Ru₈Cu (space group I4/mmm) by PET-OMat-S (machine-learned potential) -> B0 264 GPa
Nb₅Cd (space group Cmmm) by PBEsol -> B0 167 GPa
Zn₃AsCl₃ (space group Pm) by r²SCAN -> B0 28 GPa
Sr₄Zn₃Ga (space group Pmm2) by PET-MAD-S 1.6 (machine-learned potential) -> B0 28 GPa
La2Pt8P (space group Amm2) by PET-OMAD-S (machine-learned potential) -> B0 168 GPa
AuZn5 (space group P21/m) by PET-OMat-S (machine-learned potential) -> B0 66 GPa
Zr3Pd (space group Pm-3n) by PBEsol -> B0 125 GPa
NaLiNb₂Te₄ (space group P3̄m1) by r²SCAN -> B0 53 GPa